Simulation summary

- reaction MoCl5(g) + 5/2 chd(g) → Mo(s) + 5/2 C6H6(g) + 5 HCl(g), chd: 1,3-cyclohexadiene: rev-vdW-DF2 (remark: this method missed its lab check, putting depositions too far uphill) electronic energy change of the reaction, ΔE 0.20 eV, Gibbs reaction energy at 200 °C, all gases at 1 bar each -2.65 eV, Gibbs reaction energy at 300 °C, all gases at 1 bar each -3.14 eV, Gibbs reaction energy at 400 °C, all gases at 1 bar each -3.64 eV
- (-111) face of β-ZrF4, reaction Zr(NH3)* + 4 F* → Zr vacancy + ZrF4(NH3)(g) at a top Zr atom (originally bonded to 6 F), 1.80 nm² cell: HSE06-D3(BJ)//r2SCAN+rVV10 (remark: not checked against measurements; a state may be metastable) E_des of the etch product 2.59 eV
- the reaction CH3CH(CH3)NCH* + O* → CH3CH(CH3)NC* + OH* on Ni(111): harmonic transition-state theory on RPBE//rev-vdW-DF2 log10 k_fwd (s⁻¹ per site, unit coverages) at 200 °C 1.5, log10 k_fwd (s⁻¹ per site, unit coverages) at 300 °C 3.7, log10 k_fwd (s⁻¹ per site, unit coverages) at 400 °C 5.2, log10 of the site-normalized backward rate constant in s⁻¹ at unit coverages, 300 °C 0.0
- BBr3 adsorbate on the clean (111) surface of copper, coverage 1.14 per nm², intact: rev-vdW-DF2 (remark: the same calculation in r2SCAN+rVV10 missed its lab check; at best metastable, as a reacted form is lower in r2SCAN+rVV10) E_ad (negative values indicate attraction to the surface) -0.97 eV
- diamond cubic Si, Ga substitutional neighboring an Al substitutional, charge -1, spin 1/2, about C3v symmetry, nucleus: Al with 3 Si at 2.41 Å and 1 Ga at 2.60 Å, part of the defect, 2.6 Å from the atom with the most spin: DD-PBE0 on HSE06 geometries ²⁷Al nuclear quadrupole coupling constant (NQCC) 11.0 MHz, net spin within the atom's Voronoi cell 0.233 electrons
- decomposition of adsorbed CH3N(CH)CH3 to adsorbed N(CH3)2 and adsorbed CH on Al/Ni-terminated NiAl(110): rev-vdW-DF2 (remark: not checked against measurements) surface reaction energy ΔE, each adsorbate in its own cell -0.02 eV
- free pair of neutral magnesium and indium atoms, lowest electronic state found, the interaction energy over the bare nuclei's repulsion: scalar-relativistic r2SCAN (remark: not checked against measurements) screening function of the repulsive pair potential at 1.8 Å 0.00110, screening function of the repulsive pair potential at 2 Å 0.000609, screening function of the repulsive pair potential at 2.2 Å 0.000251, screening function of the repulsive pair potential at 2.4 Å 2.77e-05, screening function of the repulsive pair potential at 2.6 Å -0.000101, screening function of the repulsive pair potential at 2.8 Å -0.000165
- Al in place of one Cu atom 3.5 Å below the Al-terminated θ-CuAl2(001) surface: rev-vdW-DF2 (remark: this method missed its lab check on pure metals) formation energy of substitutional Al on the Cu site (referenced to the elemental solids) 0.87 eV
- gaseous BH(OMe), name: hydrido(methoxo)boron: r2SCAN-D4//ωB97X-D3(BJ) (remark: not checked against measurements) ionization energy without geometry relaxation 8.13 eV, IP_ad 6.54 eV, adiabatic electron affinity E_ea -0.05 eV, anion vertical detachment energy 0.19 eV
- the gas-phase dissociative ionization e⁻ + Ta(NtBu)Br → Ta(NtBu)⁺ + Br + 2 e⁻: B2GP-PLYP-D3(BJ)//ωB97X-D3(BJ) (remark: not checked against measurements; a ground state's spin is unsure) reaction threshold energy from thermochemistry at 0 K 10.69 eV
- InGaZnO4 (P2/m), O self-interstitial neighboring a Si-for-Ga substitution, Ga and Zn ordered in rows, charge -1, on the O site with 2 Ga at 1.89 to 1.90 Å and 2 Zn at 1.99 to 2.34 Å, atom: O with 1 Si at 1.66 Å and 2 Zn at 1.93 to 2.09 Å, part of the defect: HSE06 ΔSCF on r2SCAN geometries (remark: such values missed their lab check) O 1s XPS chemical shift vs. the mean of all oxygen sites in the defect-free crystal -0.89 eV
- α-cristobalite SiO2(101) with a single-silanol density of 4.9 nm⁻², band of the rock of CH3 bonded to N (the lower in wavenumber of 2 such; 4 modes per cell) at the reacting site after the step O-H* + Hf(NEtMe)4 → O-Hf(NEtMe)3* + HNEtMe, 1.6 nm² cell: r2SCAN+rVV10 (remark: such values missed their lab check in r2SCAN+rVV10; the product may have lower forms) intensity-weighted mean harmonic frequency 1121 1/cm
- 2-atom Mo cluster on β-Si3N4(0001) with 6.0 Si-H and 6.0 NH per nm², lowest form found, including any reaction with the surface: r2SCAN+rVV10 (remark: it reacts with the surface, and a lower structure may well be missing) min. d(Mo–Mo), intracluster 2.12 angstrom, distance to the nearest surface H atom 1.76 angstrom, net Bader charge of the cluster 1.35 e, total Hirshfeld spin moment of the cluster 0.0 μ_B, adhesion energy of the cluster to the support, without cluster relaxation energy (positive = attractive) 2.82 eV
- O vacancy in the vicinity of the a-InGaZn4O7/a-HfO2 interface, 5.5 Å into the amorphous HfO2 from interface 2, total charge +1, reaction: H in the O vacancy → the vacancy + H on a nearby anion: hybrid DFT (HSE06) (remark: one path at one site in one model; may include a change elsewhere in the stack; not checked against measurements) E_TS − E_IS 2.65 eV
- CH3CHC(ads) → CH2CHC(ads) + H(ads) on the Ru(10-11) surface: rev-vdW-DF2 (remark: this method missed its lab check) energy barrier for the surface reaction from the adsorbed initial state 0.26 eV
- bare TiN(100) versus amorphous SiO2 with 4.1 OH per nm², initial uptake of trichloro(cyclopentadienyl)hafnium with no inhibitor, precursor at 10 Pa: transition-state theory on optB88-vdW//r2SCAN+rVV10 (no better than guessing on published processes) (remark: r2SCAN+rVV10 missed its lab check on sticking probabilities; first steps on ideal surfaces, not a film's selectivity; one patch of a glass that a learned potential made; the slab has a lower form; this approach missed its lab check on selectivity; uptake on SiO2 may be too low; uptake on TiN(100) may be too high) log₁₀ of the uptake-rate ratio of TiN(100) to SiO2 at 150 °C 0.2, log₁₀ of the uptake-rate ratio of TiN(100) to SiO2 at 250 °C 1.0, log₁₀ of the uptake-rate ratio of TiN(100) to SiO2 at 350 °C 0.8
- wurtzite-structure Al0.75Sc0.25N with 16.7% of its cation sites occupied by Y, (0001) film at 0% biaxial strain, one quasi-random Al28Sc12Y8N48 cell: r2SCAN+rVV10 (remark: this method missed its lab check) kt2 (electromechanical coupling) 20.7 %
- Y/P co-substituted anatase TiO2 with 1 Y and 1 P on the Ti sublattice per 8 f.u., lowest arrangement found, stress-free: HSE06 on r2SCAN+rVV10 geometries (remark: the same calculation in r2SCAN+rVV10 missed its lab check; the anatase cell is partly reconstructed; these methods wrongly put other TiO2 phases below rutile) total energy referenced to the rutile polymorph -60.2 meV per formula unit
- the gas-phase dissociative ionization e⁻ + C3F6 → CF2CFCF2⁺ + F + 2 e⁻, parent molecule: hexafluoropropene: ωB97M-V//ωB97X-D3(BJ) reaction threshold energy from thermochemistry at 0 K 12.78 eV
- (Al, F) co-doped rutile TiO2 with 1 Al replacing Ti and 1 F replacing O in 8 formula units, lowest arrangement found, (110) film at +2% biaxial strain, space group P1, the ideal rutile cell's axes a ≤ b, single domain at 0 K and fixed strain: DFT (PBEsol) (remark: the same calculation in r2SCAN+rVV10 missed its lab check; the cell is polar, so this may be a frozen ferroelectric's response; undoped rutile TiO2 comes out much too soft) average static dielectric constant 130, out-of-plane ε(0) 76.3, static dielectric constant along a 130, ε_b(0) 136, zero-frequency relative permittivity for E ∥ c 125
- Pt3Ga (P4/mbm), r2SCAN structure: DFT (r2SCAN) mean Fermi velocity v_F 3.93 ×10⁵ m/s
- Si–O hydrolysis (cluster: Si(OSiH3)3-OH, model for: SiO2, reagent and solvent: water), 3 further explicit waters, in pure water, associative path: LC-ωPBE-D3(BJ)/SMD//B3LYP-D4 (remark: this method missed its lab check) reactant-complex free energy at 25 °C, referenced to the free reactants 15.4 kJ mol⁻¹, free energy of intermediate 1 (adduct) at 25 °C with respect to the separated reactants 58.4 kJ mol⁻¹, ΔG of the second intermediate vs. separated reactants (adduct, 25 °C) 81.0 kJ mol⁻¹, Gibbs energy ΔG at 25 °C of the third intermediate (an adduct) referenced to infinitely separated reactants 58.5 kJ mol⁻¹, free energy of the product complex with respect to the isolated reactants at 25 °C 17.0 kJ mol⁻¹
- a single Mo adatom on monolayer MoS2 under 3% of biaxial tension: HSE06//r2SCAN+rVV10 (remark: the same calculation in r2SCAN+rVV10 missed its lab check on barriers; assumes that the spin changes freely along the path) ΔE_hop, easy direction 1.436 eV
- non-crystalline In–Ga–Zn oxide with [In]:[Ga]:[Zn] = 3:1:1, O atom (bonded to 2 In, 1 Ga and 1 Zn; 3.11 Å from the defect) at an O vacancy holding one H (charge -1; as H on metal; the missing O was bonded to 2 In and 2 Zn; nearest metals Zn at 2.0 Å, In at 2.3 Å, In at 2.4 Å, Ga at 2.5 Å and Zn at 2.6 Å): LAK on r2SCAN geometries (remark: such values missed their lab check; a learned potential made the glass; it may ionize in a larger cell; metals trap two of the electrons, and in HSE06 such forms are almost never as stable as charge +1) oxygen-17 quadrupolar coupling C_Q 2.78 MHz
- pseudomorphic Al on bare cubic TaN(100): RPBE (remark: the same calculation in r2SCAN+rVV10 missed its lab check on wetting; a layer relaxed to another structure in this method; includes a change of the substrate itself; a form with a torn or sheared substrate is lower; a soft, vacancy-free slab, unlike the real crystal; the slab's layers can slide, which moves energies by 0.2 eV) incremental formation energy per atom of layer 3 vs. unstrained bulk metal 0.05 eV
- OH-containing amorphous SiO2 (OH/Si molar ratio 1/6, cell composition Si36O75H6), reaction Si-OH + HF → Si-F + H2O of one molecule with one Si-OH bond, at one 1.6 Å bond picked for a low product, with the attacked Si bonded to 4 O, and the leaving O to 1 H and 1 Si at an angle of 118° to the bond: rev-vdW-DF2 on r2SCAN+rVV10 geometries (remark: not checked against measurements; the glass is a bond-switching model) relative energy ΔE of the reactant complex (free gas + empty glass = 0) -0.22 eV
- TiSi (Pnma), interstitial B (B_i) diffusion, at the highest saddle for diffusion along [010], B next to 2 Ti and 2 Si: DFT (r2SCAN) (remark: rough, from a coarse k-mesh) relaxation volume 10.2 Å^3
- CH2CO adsorbate on Ir(111): r2SCAN+rVV10//rev-vdW-DF2 (remark: the same calculation in rev-vdW-DF2 missed its lab check on binding energies) G_ads (harmonic), 10 Pa, 200 °C -0.78 eV, G_ads (harmonic), 10 Pa, 300 °C -0.50 eV, G_ads (harmonic), 10 Pa, 400 °C -0.22 eV
- ZrB2 (P6/mmm), cobalt impurity atoms dissolved, rich limits set by the pure elements or spontaneous vacancies, ignoring other compounds: RPBE on r2SCAN geometries (remark: not checked against measurements; may not be converged with the cell's size; this route is in doubt) equilibrium activation energy for diffusion by the interstitial mechanism, relative to its most stable site (Zr-rich limit) 6.29 eV, equilibrium activation energy for diffusion by the interstitial mechanism, relative to its most stable site (B-rich limit) 6.16 eV
- non-crystalline In–Ga–Zn oxide with [In]:[Ga]:[Zn] = 1:3:2, interstitial H (charge 0; as H on metal; nearest metals Zn at 1.9 Å, In at 2.2 Å, Ga at 2.2 Å, Ga at 3.1 Å and Ga at 3.3 Å): LAK on r2SCAN geometries (remark: not checked against measurements; a learned potential made the glass; the structure isn't a minimum in HSE06; this form is never the stable one in HSE06) root-mean-square width of the entire electron spin resonance spectrum arising from indium, gallium and hydrogen hyperfine interactions 27.5 mT, standard deviation σ of the entire In, Ga and H hyperfine pattern in ESR after removing the nucleus with the largest contribution 18.9 mT, spin PR (fraction of the ~170-atom supercell) 0.029
- α-Al2O3(0001) (hydroxylated, bridging OH: 15.3 nm⁻²), band of the O-H stretch of OH bonded to two Al (the higher in wavenumber of 2 such; 2 modes per cell) at the reacting site before the step O-H* + HfCl4 → O-HfCl3* + HCl, 1.4 nm² cell: rev-vdW-DF2 (remark: such values missed their lab check in r2SCAN+rVV10) intensity-weighted mean harmonic frequency 3732 1/cm
- layered h-ZnO (constrained flat) with 50% Mg on the cation sublattice and the dopants restricted to every other c-plane, stress-free, Zn24Mg24O48 cell: r2SCAN+rVV10 effective coordination number (ECN) of Mg 4.8, average bond length l_av of Mg 2.039 angstrom, effective coordination number (ECN) of Zn 4.8, average bond length l_av of Zn 2.039 angstrom, effective coordination number (ECN) of O 4.8, average bond length l_av of O 2.039 angstrom